| crystal | case | theory | remark | root-mean-square deviation of the formation energy from its site average, charge +2 [eV] |
|---|---|---|---|---|
| oxygen vacancy in amorphous InGaZnO4 (cooling rate 3 K/ps) | E_F at the CBM, referenced to ½O2 | DFT-r2SCAN | a learned potential made the glass; not checked against measurements | 0.78 |